Relaxed structures from a DFT study of an ordered monolayer of the sulfonic acid C10H5F17O3S (R-SO3H → RSO3* + ½ H2, R = 1H,1H,2H,2H-perfluorodecyl) on bare Co(0001)

They can include metastable forms, forms that only their symmetry keeps from distorting, and reference structures, such as a clean host or a free molecule. Many lattices were held, and may come from another functional. Learned potentials proposed many of the starting structures, and made any amorphous part.

A slab (20 C, 40 Co, 34 F, 8 H, 6 O and 2 S atoms, net moment 66.5 μB), relaxed in rev-vdW-DF2 with the first 20 atoms held:
110
Lattice="1.2316 10.6666 0 -4.9267 0 0 0 0 42" pbc="T T F"
Co -2.463 1.422 1
Co 0 1.422 1
Co -3.695 3.555 1
Co -1.232 3.555 1
Co -2.463 5.689 1
Co 0 5.689 1
Co -3.695 7.822 1
Co -1.232 7.822 1
Co -2.463 9.955 1
Co 0 9.955 1
Co -3.695 0.711 3.001
Co -1.232 0.711 3.001
Co -2.463 2.844 3.001
Co 0 2.844 3.001
Co -3.695 4.978 3.001
Co -1.232 4.978 3.001
Co -2.463 7.111 3.001
Co 0 7.111 3.001
Co -3.695 9.244 3.001
Co -1.232 9.244 3.001
Co -2.443 1.431 5.041
Co -3.7 3.546 5.035
Co -1.226 3.549 5.039
Co -2.464 5.698 5.007
Co 0.003 5.709 5.024
Co -1.229 7.816 5.036
Co -2.462 9.956 5.022
Co 0.024 9.967 5.048
Co -0.009 1.435 5.058
Co -3.695 7.832 5.072
Co -3.687 0.722 6.912
Co -3.705 4.987 6.912
Co -1.221 4.976 6.908
Co -1.217 9.243 6.92
Co -1.232 0.694 7.025
Co -2.485 2.877 6.982
Co 0.004 2.87 7.028
Co -2.456 7.057 6.978
Co -0.025 7.126 7.017
Co -3.635 9.262 7.018
O -2.545 2.921 9.007
O -2.606 6.709 9.049
O -1.361 0.747 9.111
O -0.046 7.374 9.136
O -3.221 9.114 9.14
O -0.119 2.88 9.292
S -1.384 2.171 9.543
S -3.582 7.724 9.514
C -1.677 2.079 11.301
H -2.98 3.821 11.299
C -3.522 7.641 11.293
H -2.444 1.296 11.406
H -0.233 9.087 11.408
H -4.01 6.689 11.553
H -2.46 7.582 11.572
H -0.741 1.729 11.761
C -2.155 3.405 11.9
H -1.339 4.143 11.941
C 0.707 8.843 11.931
H -3.57 9.73 11.886
F -3.757 2.284 13.245
C -2.653 3.123 13.307
F -0.625 7.562 13.411
C 0.384 8.508 13.377
F -4.179 4.921 13.504
F -1.202 10.235 13.615
F -1.68 2.457 14.016
F -2.057 5.294 14.041
F -3.443 7.947 13.986
F -0.311 0.015 14.114
C -3.073 4.385 14.125
C -0.066 9.74 14.216
C -3.402 4.119 15.639
F -4.411 3.203 15.688
C -0.357 9.469 15.733
F -1.363 8.554 15.806
F -0.02 5.913 15.916
F -3.105 0.617 16.007
F -2.288 3.592 16.225
F 0.773 8.939 16.288
F -2.813 6.292 16.411
F -0.97 0.965 16.519
C -3.823 5.379 16.477
C -1.992 0.066 16.575
C -4.116 5.068 17.994
F -0.205 4.162 18.057
F -2.107 9.545 18.146
C -1.067 10.423 18.088
F -0.711 6.878 18.306
F -3.777 1.596 18.403
F -2.996 4.523 18.551
F 0.038 9.843 18.642
F -3.501 7.229 18.803
F -1.637 1.903 18.911
C 0.411 6.32 18.851
C -2.67 1.014 18.952
F -0.905 5.11 20.441
C 0.117 6.006 20.36
C -2.975 0.7 20.458
F -2.779 10.485 20.533
F -1.392 7.844 20.736
F -4.447 2.569 20.817
F -3.694 5.469 20.934
F -1.871 0.144 21.037
C -0.285 7.244 21.228
C -3.364 1.943 21.325
F 0.717 8.145 21.282
F -2.343 2.82 21.404
F -0.55 6.812 22.481
F -3.662 1.51 22.571

A slab (20 C, 40 Co, 34 F, 8 H, 6 O and 2 S atoms, net moment 66.5 μB), relaxed in rev-vdW-DF2 with the first 20 atoms held:
110
Lattice="1.2316 10.6666 0 -4.9267 0 0 0 0 42" pbc="T T F"
Co -2.463 1.422 1
Co 0 1.422 1
Co -3.695 3.555 1
Co -1.232 3.555 1
Co -2.463 5.689 1
Co 0 5.689 1
Co -3.695 7.822 1
Co -1.232 7.822 1
Co -2.463 9.955 1
Co 0 9.955 1
Co -3.695 0.711 3.001
Co -1.232 0.711 3.001
Co -2.463 2.844 3.001
Co 0 2.844 3.001
Co -3.695 4.978 3.001
Co -1.232 4.978 3.001
Co -2.463 7.111 3.001
Co 0 7.111 3.001
Co -3.695 9.244 3.001
Co -1.232 9.244 3.001
Co -2.451 1.413 5.022
Co -3.701 3.554 5.029
Co -1.216 3.557 5.026
Co -2.455 5.71 5.028
Co 0.01 5.705 5.02
Co -1.218 7.821 5.04
Co -2.469 9.952 5.026
Co 0.02 9.973 5.048
Co -0.008 1.44 5.062
Co -3.682 7.833 5.079
Co -3.702 0.719 6.925
Co -2.47 2.859 6.918
Co -3.673 4.98 6.929
Co -1.234 4.963 6.92
Co -1.232 9.254 6.926
Co -1.261 0.743 7.03
Co -2.416 7.11 7.036
Co 0.012 7.065 6.991
Co -3.704 9.27 7.029
Co 0.015 2.881 7.057
O -1.568 1.023 9.006
O 0.174 6.793 9.016
O -0.076 2.986 9.094
O 0.955 9.147 9.059
O -2.366 7.289 9.257
S -3.741 7.755 9.535
S -0.678 1.853 9.882
H -2.536 3.192 10.431
O -4.619 1.106 10.635
C -1.82 2.608 11.033
C 0.866 7.801 11.286
H -0.207 8.051 11.318
H -2.354 1.763 11.494
H -2.964 9.698 11.455
H -0.582 4.315 11.591
H -3.931 6.772 11.648
C -1.066 3.446 12.063
C -3.213 8.815 12.065
H -2.288 8.349 12.434
H -0.288 2.835 12.55
F -2.936 4.832 12.588
F -0.138 10.107 12.808
C -2.013 3.946 13.139
C 0.89 9.291 13.254
F -3.904 0.493 13.731
F -2.734 2.904 13.67
F -0.668 5.779 13.731
F 0.297 8.208 13.868
C -1.269 4.681 14.297
C -3.226 10.064 14.337
F -0.3 3.829 14.752
F -2.225 9.228 14.756
F -3.081 6.012 15.063
F -1.289 0.761 15.164
C -2.123 5.151 15.526
C 0.891 10.541 15.596
F -2.719 4.056 16.07
F -0.721 6.979 16.12
F -3.815 1.666 16.175
F 0.282 9.458 16.15
C -4.417 0.571 16.719
C -1.309 5.876 16.66
F -0.344 5.016 17.103
F -2.232 10.357 17.144
F -3.126 7.194 17.464
F -1.281 1.905 17.556
C -2.164 6.328 17.901
C -0.321 1.026 17.974
F -2.755 5.226 18.441
F -0.76 8.155 18.512
F 0.316 10.595 18.517
F -3.828 2.841 18.581
C -1.345 7.041 19.037
C -4.41 1.725 19.104
F -3.438 0.862 19.526
F -0.375 6.184 19.476
F -3.148 8.365 19.879
F -1.277 3.043 19.973
C -2.188 7.48 20.282
C -0.312 2.156 20.361
F -2.781 6.385 20.833
F -0.9 1.058 20.912
F -0.787 9.303 20.995
F -3.825 3.973 21.062
C -1.384 8.175 21.43
C -4.424 2.849 21.503
F -0.448 7.346 21.941
F -3.489 2.019 22.014
F -2.254 8.501 22.414
F -0.363 3.181 22.489

A slab (20 C, 40 Co, 34 F, 8 H, 6 O and 2 S atoms, net moment 66.5 μB), relaxed in rev-vdW-DF2 with the first 20 atoms held:
110
Lattice="1.2316 10.6666 0 -4.9267 0 0 0 0 42" pbc="T T F"
Co -2.463 1.422 1
Co 0 1.422 1
Co -3.695 3.555 1
Co -1.232 3.555 1
Co -2.463 5.689 1
Co 0 5.689 1
Co -3.695 7.822 1
Co -1.232 7.822 1
Co -2.463 9.955 1
Co 0 9.955 1
Co -3.695 0.711 3.001
Co -1.232 0.711 3.001
Co -2.463 2.844 3.001
Co 0 2.844 3.001
Co -3.695 4.978 3.001
Co -1.232 4.978 3.001
Co -2.463 7.111 3.001
Co 0 7.111 3.001
Co -3.695 9.244 3.001
Co -1.232 9.244 3.001
Co -0.005 1.435 5.05
Co -3.689 3.545 5.024
Co -1.238 3.546 5.032
Co -2.456 5.707 5.01
Co 0.003 5.695 5.003
Co -3.675 7.832 5.044
Co -2.446 1.422 5.054
Co -1.229 7.849 5.052
Co -2.47 9.954 5.051
Co -0.001 9.968 5.074
Co -3.694 0.718 6.93
Co -3.685 4.999 6.908
Co -1.222 4.978 6.909
Co 0.017 7.096 6.925
Co -1.192 0.722 7.036
Co -2.492 2.86 7
Co 0.007 2.908 6.984
Co -2.419 7.062 6.992
Co -3.729 9.209 7.009
Co -1.259 9.274 7.037
O -3.915 8.744 9.031
O -2.546 2.745 9.088
O -0.154 3.294 9.078
O -2.203 6.967 9.08
O -0.881 0.923 9.171
O -1.549 9.354 9.284
S -1.189 2.33 9.521
S -2.58 8.334 9.54
C -1.222 2.385 11.301
H -2.445 4.198 11.265
C -2.795 8.138 11.298
H -3.485 7.285 11.393
H 0.693 9.766 11.399
H -1.955 1.615 11.585
H -0.226 2.073 11.646
H -1.815 7.852 11.709
C -1.615 3.764 11.849
H -0.764 4.46 11.818
C -3.361 9.392 11.961
H -2.602 10.189 12.001
F -3.21 2.78 13.29
C -2.072 3.572 13.286
F 0.091 8.131 13.335
C -3.787 9.037 13.376
F -3.499 5.45 13.464
F -1.704 0.072 13.621
F -1.1 2.894 13.988
F -1.351 5.732 13.953
F -2.748 8.42 14.035
F -4.512 0.555 14.109
C -2.41 4.875 14.076
C 0.675 10.265 14.217
C -2.719 4.653 15.604
F -3.737 3.75 15.692
C 0.391 10.004 15.737
F -0.598 9.069 15.819
F 0.69 6.473 15.867
F -2.407 1.113 16.002
F -1.601 4.128 16.183
F -2.092 6.825 16.341
F -3.397 9.506 16.3
C -3.116 5.931 16.426
F -0.274 1.529 16.48
C -1.271 0.604 16.563
F 0.491 4.754 18.03
C -3.405 5.642 17.951
C -1.554 0.317 18.086
F -1.342 10.084 18.169
F 0.024 7.471 18.262
F -3.068 2.136 18.37
F -2.291 5.084 18.507
F 0.799 10.441 18.642
F -2.756 7.804 18.735
C -3.782 6.908 18.801
C -1.947 1.586 18.926
F -0.93 2.492 18.864
C -4.066 6.611 20.315
C -2.242 1.297 20.438
F -0.168 5.723 20.412
F -3.276 0.415 20.533
F -0.635 8.46 20.692
F -3.717 3.168 20.776
F -2.95 6.072 20.887
F -1.134 0.752 21.02
C 0.474 7.859 21.176
F -3.446 8.754 21.215
C -2.629 2.552 21.289
F -1.61 3.433 21.35
F 0.219 7.437 22.436
F -2.92 2.138 22.543

A slab (10 C, 24 Co, 17 F, 4 H, 3 O and 1 S atoms, net moment 39.8 μB), relaxed in rev-vdW-DF2 with the first 12 atoms held:
59
Lattice="-1.2317 6.3999 0 -4.9267 0 0 0 0 42" pbc="T T F"
Co -4.927 1.422 1
Co -2.463 1.422 1
Co -3.695 3.555 1
Co -1.232 3.555 1
Co -4.927 5.689 1
Co -2.463 5.689 1
Co -3.695 0.711 3.001
Co -1.232 0.711 3.001
Co -4.927 2.844 3.001
Co -2.463 2.844 3.001
Co -3.695 4.978 3.001
Co -1.232 4.978 3.001
Co -4.927 1.436 5.028
Co -2.46 1.434 5.022
Co -3.697 3.54 5.043
Co -4.934 5.682 5.029
Co -2.451 5.68 5.032
Co -1.231 3.56 5.085
Co -3.682 0.704 6.923
Co -1.24 0.705 6.926
Co -3.692 4.99 6.928
Co -4.923 2.815 7.014
Co -2.486 2.839 7.008
Co -1.219 5.024 7.042
O -5.02 2.704 9.102
O -2.524 2.956 9.051
O -1.106 4.969 9.229
S -1.245 3.526 9.536
H -2.203 1.375 10.979
C -1.334 3.352 11.302
H -0.521 1.348 11.579
H -2.206 3.948 11.612
C -1.487 1.868 11.658
H -5.351 3.797 11.729
F -4.191 5.993 12.842
C -2.02 1.757 13.069
F -3.31 2.272 13.117
F -2.063 6.137 13.447
C -2.07 0.298 13.619
F -1.258 2.514 13.926
F -4.696 4.407 14.948
C -2.476 0.176 15.13
F -3.69 0.782 15.282
F -2.561 4.538 15.538
C -3.79 5.111 15.686
F -1.55 0.842 15.875
F -5.384 2.955 17.153
C -4.218 5.032 17.197
F -5.437 5.63 17.322
F -3.193 2.881 17.479
C -4.334 3.573 17.765
F -3.308 5.711 17.954
C -4.551 3.52 19.318
F -1.257 1.753 19.435
F -4.065 1.174 19.492
F -5.531 4.401 19.674
C -4.959 2.114 19.87
F -3.391 3.878 19.939
F -4.982 2.176 21.22

A slab (10 C, 24 Co, 17 F, 4 H, 3 O and 1 S atoms, net moment 39.9 μB), relaxed in rev-vdW-DF2 with the first 12 atoms held:
59
Lattice="-1.2317 6.3999 0 -4.9267 0 0 0 0 42" pbc="T T F"
Co -4.927 1.422 1
Co -2.463 1.422 1
Co -3.695 3.555 1
Co -1.232 3.555 1
Co -4.927 5.689 1
Co -2.463 5.689 1
Co -3.695 0.711 3.001
Co -1.232 0.711 3.001
Co -4.927 2.844 3.001
Co -2.463 2.844 3.001
Co -3.695 4.978 3.001
Co -1.232 4.978 3.001
Co -4.925 1.421 5.019
Co -2.459 1.432 5.036
Co -3.681 3.545 5.042
Co -4.934 5.675 5.036
Co -2.452 5.68 5.044
Co -1.245 3.565 5.068
Co -3.691 0.708 6.938
Co -1.228 0.705 6.943
Co -4.921 2.83 6.935
Co -3.695 4.985 6.947
Co -2.471 2.821 7.05
Co -1.215 4.996 7.058
O -2.289 2.761 9.042
O -1.131 4.939 9.066
S -2.044 4.028 9.828
O -3.261 4.664 10.288
H -5.065 3.093 10.794
C -1.082 3.461 11.222
H -2.249 1.618 11.305
H -0.869 4.353 11.831
C -1.848 2.382 11.991
F -4.854 1.004 12.269
H -2.686 2.822 12.553
C -0.919 1.68 12.963
F -3.456 6.114 13.041
F -5.21 2.602 13.771
C -1.667 0.653 13.87
F -5.975 5.627 14.317
F -2.668 1.34 14.505
F -3.352 4.321 15.02
C -2.046 6.313 14.958
F -0.266 0.852 15.78
C -2.847 5.288 15.843
F -0.986 3.895 16.359
F -3.872 5.957 16.445
C -1.998 4.582 16.966
F -3.343 2.609 17.06
F -1.477 5.542 17.782
C -2.803 3.571 17.862
F -0.956 2.138 18.363
F -3.803 4.255 18.493
C -1.953 2.852 18.965
F -3.267 0.84 19.14
F -1.406 3.788 19.793
C -2.737 1.843 19.871
F -3.723 2.461 20.557
F -1.863 1.314 20.758

A slab (10 C, 24 Co, 17 F, 4 H, 3 O and 1 S atoms, net moment 39.8 μB), relaxed in rev-vdW-DF2 with the first 12 atoms held:
59
Lattice="-1.2317 6.3999 0 -4.9267 0 0 0 0 42" pbc="T T F"
Co -4.927 1.422 1
Co -2.463 1.422 1
Co -3.695 3.555 1
Co -1.232 3.555 1
Co -4.927 5.689 1
Co -2.463 5.689 1
Co -3.695 0.711 3.001
Co -1.232 0.711 3.001
Co -4.927 2.844 3.001
Co -2.463 2.844 3.001
Co -3.695 4.978 3.001
Co -1.232 4.978 3.001
Co -4.927 1.428 5.025
Co -2.463 1.439 5.03
Co -1.225 3.54 5.049
Co -4.92 5.681 5.025
Co -2.476 5.676 5.025
Co -3.692 3.554 5.085
Co -3.701 0.718 6.924
Co -1.233 0.699 6.927
Co -1.24 4.994 6.928
Co -4.919 2.802 7.022
Co -2.427 2.845 7.022
Co -3.727 5.019 7.019
O -2.32 3.156 9.078
O -4.009 4.957 9.097
O -4.703 2.582 9.232
S -3.664 3.576 9.548
H -1.78 5.04 11.106
C -3.511 3.713 11.32
H -3.325 5.874 11.377
H -3 2.798 11.66
H -4.529 3.73 11.736
C -2.732 4.991 11.659
F -4.495 0.332 12.946
C -2.441 5.034 13.146
F -1.667 0.956 13.325
F -1.474 4.097 13.469
C -0.709 0.026 13.649
F -3.575 4.704 13.847
F -4.15 2.179 14.945
C -0.41 0.124 15.19
F -5.466 5.767 15.454
F -1.344 2.268 15.611
C -5.099 1.581 15.725
F -2.703 6.007 15.868
F -3.629 3.784 17.094
C -4.635 1.637 17.23
F -3.405 1.056 17.324
F -0.829 3.699 17.726
C -4.541 3.084 17.829
F -0.593 0.92 17.98
C -4.118 3.134 19.339
F -3.007 5.266 19.263
F -2.923 2.495 19.498
C -3.956 4.575 19.927
F -5.119 5.26 19.868
F -5.062 2.498 20.09
F -3.585 4.465 21.222

A slab (10 C, 28 Co, 17 F, 4 H, 3 O and 1 S atoms, net moment 46.2 μB), relaxed in rev-vdW-DF2 with the first 14 atoms held:
63
Lattice="-6.1583 2.1333 0 -4.9267 -4.2666 0 0 0 42" pbc="T T F"
Co -7.39 -2.844 1
Co -4.927 -2.844 1
Co -8.622 -0.711 1
Co -6.158 -0.711 1
Co -3.695 -0.711 1
Co -1.232 -0.711 1
Co -4.927 1.422 1
Co -6.158 -3.555 3.001
Co -9.853 -1.422 3.001
Co -7.39 -1.422 3.001
Co -4.927 -1.422 3.001
Co -2.463 -1.422 3.001
Co -6.158 0.711 3.001
Co -3.695 0.711 3.001
Co -4.946 -2.848 5.028
Co -8.626 -0.691 5.025
Co -6.163 -0.707 5.014
Co -4.915 1.419 5.031
Co -7.397 -2.856 5.068
Co -3.686 -0.699 5.064
Co -1.248 -0.695 5.061
Co -9.855 -1.42 6.924
Co -7.384 -1.415 6.933
Co -4.942 -1.413 6.933
Co -6.161 0.701 6.931
Co -6.124 -3.537 7.037
Co -2.472 -1.459 7.02
Co -3.733 0.738 7.05
O -6.136 -3.589 9.138
O -2.475 -1.45 9.08
O -3.686 0.704 9.231
S -2.446 -0.037 9.556
H -6.863 0.555 10.861
C -2.341 -0.192 11.325
H -3.255 -0.733 11.614
H -2.375 0.822 11.749
C -7.218 1.174 11.7
H -6.411 1.869 11.974
F -5.726 -1.249 12.386
F -8.424 -0.719 12.483
C -7.508 0.249 12.862
C -6.243 -0.485 13.41
F -5.318 0.469 13.734
F -1.922 -1.174 13.897
F -4.667 -2.907 14.275
F -7.348 -2.409 14.26
C -6.487 -1.418 14.649
C -5.198 -2.096 15.242
F -4.294 -1.125 15.552
F -7.074 -0.68 15.633
F -9.813 -2.341 16.155
F -1.47 0.363 16.241
C -5.464 -2.952 16.536
C -10.348 -1.532 17.118
F -3.273 -2.711 17.453
F -5.96 -2.125 17.503
F -3.846 0.341 18.098
F -6.576 0.86 18.061
C -5.698 1.854 18.386
C -4.43 1.166 18.996
F -5.015 -3.771 19.365
F -8.454 -2.184 19.402
F -4.82 0.435 20.063

A slab (10 C, 28 Co, 17 F, 4 H, 3 O and 1 S atoms, net moment 46.2 μB), relaxed in rev-vdW-DF2 with the first 14 atoms held:
63
Lattice="-6.1583 2.1333 0 -4.9267 -4.2666 0 0 0 42" pbc="T T F"
Co -7.39 -2.844 1
Co -4.927 -2.844 1
Co -8.622 -0.711 1
Co -6.158 -0.711 1
Co -3.695 -0.711 1
Co -1.232 -0.711 1
Co -4.927 1.422 1
Co -6.158 -3.555 3.001
Co -9.853 -1.422 3.001
Co -7.39 -1.422 3.001
Co -4.927 -1.422 3.001
Co -2.463 -1.422 3.001
Co -6.158 0.711 3.001
Co -3.695 0.711 3.001
Co -7.411 -2.851 5.03
Co -4.933 -2.828 5.032
Co -8.625 -0.688 5.029
Co -6.145 -0.718 5.033
Co -1.245 -0.717 5.027
Co -4.918 1.422 5.029
Co -3.7 -0.708 5.108
Co -6.155 -3.565 6.926
Co -9.869 -1.42 6.928
Co -7.391 -1.422 6.921
Co -6.153 0.723 6.927
Co -2.43 -1.45 7.038
Co -3.693 0.757 7.041
Co -4.972 -1.439 7.054
O -2.47 -1.461 9.127
O -3.63 0.725 9.135
O -4.942 -1.373 9.219
S -3.67 -0.698 9.569
H -6.74 -3.621 11.234
C -3.565 -0.654 11.348
H -1.445 -1.067 11.563
H -3.833 -1.657 11.703
H -4.329 0.066 11.681
C -2.153 -0.251 11.778
F -4.88 -3.305 12.976
C -2.132 0.06 13.261
F -7.729 -3.022 13.506
C -0.692 0.192 13.844
F -6.29 1.074 13.872
F -2.781 -0.929 13.97
F -5.685 -2.075 15.132
F -9.317 -1.399 15.131
C -5.534 -3.427 15.271
C -10.341 -1.574 16.016
F -1.631 0.356 16.029
F -5.413 1.397 16.448
F -3.591 -1.53 16.791
C -3.944 -2.766 17.25
F -7.949 -1.654 17.483
F -5.108 -2.662 17.954
C -8.979 -1.145 18.221
F -7.53 0.739 18.431
F -9.495 -2.143 18.998
C -8.404 -0.02 19.152
F -3.266 -1.357 19.591
F -6.742 -1.498 20.048
C -7.642 -0.554 20.409
F -6.985 0.474 20.989
F -8.5 -1.08 21.307

A slab (10 C, 28 Co, 17 F, 4 H, 3 O and 1 S atoms, net moment 46.2 μB), relaxed in rev-vdW-DF2 with the first 14 atoms held:
63
Lattice="-6.1583 2.1333 0 -4.9267 -4.2666 0 0 0 42" pbc="T T F"
Co -7.39 -2.844 1
Co -4.927 -2.844 1
Co -8.622 -0.711 1
Co -6.158 -0.711 1
Co -3.695 -0.711 1
Co -1.232 -0.711 1
Co -4.927 1.422 1
Co -6.158 -3.555 3.001
Co -9.853 -1.422 3.001
Co -7.39 -1.422 3.001
Co -4.927 -1.422 3.001
Co -2.463 -1.422 3.001
Co -6.158 0.711 3.001
Co -3.695 0.711 3.001
Co -7.376 -2.853 5.033
Co -8.635 -0.717 5.025
Co -6.15 -0.712 5.028
Co -3.716 -0.718 5.03
Co -1.238 -0.694 5.032
Co -4.929 1.445 5.029
Co -4.932 -2.841 5.107
Co -7.385 -1.411 6.925
Co -2.459 -1.432 6.925
Co -6.172 0.713 6.927
Co -3.696 0.711 6.922
Co -9.818 -1.447 7.033
Co -4.927 -1.377 7.043
Co -6.201 -3.574 7.054
O -9.833 -1.429 9.114
O -6.147 -3.546 9.226
O -4.896 -1.41 9.15
S -4.893 -2.837 9.572
H -8.79 -0.258 11.15
C -4.761 -2.822 11.349
H -4.746 -3.881 11.649
H -5.674 -2.348 11.739
H -3.612 -0.994 11.667
C -3.486 -2.081 11.774
C -3.164 -2.421 13.214
F -6.955 -0.086 13.224
F -9.072 -1.644 13.325
F -1.987 -0.357 13.423
C -8.081 0.458 13.796
F -4.243 -2.129 14.027
F -5.945 1.642 15.179
C -7.967 0.396 15.364
F -5.798 -0.506 15.738
F -8.379 -0.83 15.792
F -2.641 -0.786 15.882
C -6.519 0.641 15.908
F -4.106 1.233 17.191
C -6.479 1.051 17.423
F -0.672 0.233 17.517
F -7.389 0.299 18.109
C -5.067 0.85 18.082
F -4.905 -0.477 18.361
F -9.662 -1.274 19.078
C -4.864 1.673 19.397
F -7.418 -2.953 19.459
C -8.529 -2.996 20.23
F -5.96 1.511 20.196
F -3.732 0.03 20.745
F -8.386 -2.119 21.247
